First-principles data

Compound, Space group, Case, Functional, Remark, Result
ordered Hf0.5Ti0.5N, No. 187, -, PET-MAD-S 1.6 (machine-learned potential), -, volume 10.5 Å³ per atom
NbZr3O8, No. 139, -, MACE-MPA-0 (machine-learned potential), -, shear modulus (Hill average) 89.36 GPa; Young's modulus (Hill average) 238.2 GPa; elastic constant C11 519.3 GPa; elastic constant C12 96.87 GPa; elastic constant C13 95.85 GPa; elastic constant C33 520.8 GPa
NaReO4 (sodium perrhenate), No. 141, -, MACE-MPA-0 (machine-learned potential), -, lowest optical phonon at the zone centre (negative if imaginary) -51.84 cm⁻¹
InAl5N6, No. 156, -, HSE06, -, calculated smallest direct gap 2.632 eV
Cd5Zn3Te8, Cm, -, Stillinger-Weber (force field), -, volume 31.8 Å³ per atom
Ir6Li6Zn2SnGe, No. 42, -, MS2, -, density of states within about 0.4 eV of the Fermi level 0.403 states/eV per atom
Sr2GaVO6, No. 225, -, rSCAN, -, calculated band gap 1.72 eV
KLaTi2O6, No. 123, -, PBEsol, -, mean electronic relative permittivity 6.468; long-wavelength refractive index (mean over directions) 2.543; birefringence (extraordinary less ordinary index) 0.006
HgCd3S2Se2, No. 156, -, HSE06@PBE, -, calculated smallest direct gap 1.089 eV
NbCu, P63/mmc, -, MACE-MPA-0 (machine-learned potential), -, lowest optical phonon at the zone centre (negative if imaginary) 96.96 cm⁻¹
Al4Te2SeS, No. 156, -, r2SCAN+D3(BJ)-ATM+SOC, -, calculated smallest direct gap 1.540 eV
beta-nickel monoaluminide, -, -0.8% [001] uniaxial strain, WC, -, density of states within about 0.2 eV of the Fermi level 0.421 states/eV per atom; mean Fermi velocity 7.317 10⁵ m/s
HfZrN2, P4/mmm, +2% uniaxial strain along [100], SevenNet-0 (machine-learned potential), without LO-TO splitting, highest zone-center phonon 378 cm⁻¹
TiRuNiAl, No. 99, -, PET-OMat-S (machine-learned potential), -, shear modulus (Hill average) 87.59 GPa; Young's modulus (Hill average) 225.6 GPa; elastic constant C11 287.6 GPa; elastic constant C12 127.4 GPa; elastic constant C13 114.1 GPa; elastic constant C33 310.8 GPa
Au4GaPb, No. 146, at p = 3 GPa, SevenNet-l3i5 (machine-learned potential), -, volume 20.1 Å³ per atom
ordered Sn0.5Si0.5O2, No. 7, "(001) plane strained biaxially by +2%, remaining dimensions unchanged", TPSS, -, electron effective mass 0.62 electron masses
Fe3IrPt3Ni5, No. 47, -, PBEsol, -, magnetic moment 1.14 μB per atom
Al6N5P, P-6m2, -, SevenNet-l3i5 (machine-learned potential), doubtful: it includes the strain energy of another functional's geometry, formation energy -0.32 eV per atom
TiSi2O6, No. 21, -2% [100] uniaxial strain, PBEsol, -, longest distance from Si to its first shell of neighbours 1.626 Å; mean transverse strain 0.681 %
Ga3Al3Bi2N4, Cm, -, PET-OMat-S (machine-learned potential), -, lowest optical phonon at the zone centre (negative if imaginary) 50.79 cm⁻¹
ordered Hf0.5Zr0.5Si, No. 26, "(010) plane strained biaxially by +1.6%, remaining dimensions unchanged", PBE, -, calculated band gap 0.00 eV
SrPbZrTiO6, P4mm, -, PBEsol, -, density 6.675 g/cm³; mean distance to the nearest neighbour 2.082 Å; lattice constant a 3.988 Å; lattice constant c 8.290 Å; mean distance from the Sr site to its 12 nearest neighbours 2.808 Å
Co2CuAl5, No. 6, -, PBEsol, -, formation energy -0.27 eV per atom
LaLuY2O6, No. 6, -3% [010] uniaxial strain, r2SCAN, -, volume 14.0 Å³ per atom
ordered W0.75Mo0.25O3, No. 107, -, MS2, doubtful, hole mass (harmonic mean over directions) 1.645 m_e
CrB-type calcium monosilicide, No. 63, -, WC, doubtful, mean Fermi velocity 3.492 10⁵ m/s
GaAl3P3As, No. 8, (001) in-plane biaxial strain of -1%, PBEsol, -, longest distance from Al to its first shell of neighbours 2.434 Å; strain normal to the (001) plane 0.822 %
In3GaSe3S, No. 156, (0001) in-plane biaxial strain of -3%, PBE+D3(BJ), -, volume 26.1 Å³ per atom
ordered Sn0.5Ge0.5, No. 194, -, r2SCAN, -, density of states within about 0.2 eV of the Fermi level 0.453 states/eV per atom; mean Fermi velocity 10.51 10⁵ m/s; shear modulus (Hill average) 19.06 GPa; Young's modulus (Hill average) 51.49 GPa; energy relative to the wurtzite structure 247.5 meV/atom; Poisson's ratio (Hill average) 0.350
ordered W0.5Mo0.5N, No. 25, +0.75% [100] uniaxial strain, WC, -, density of states within about 0.2 eV of the Fermi level 0.527 states/eV per atom; mean Fermi velocity 5.351 10⁵ m/s
ordered Sn0.125Ge0.125Si0.75, No. 160, (0001) in-plane biaxial strain of +2.4%, PBE, -, volume 23.3 Å³ per atom
PbO (lead(II) oxide), -, 2D sheet, HSE06@PBE, -, electron affinity 1.86 eV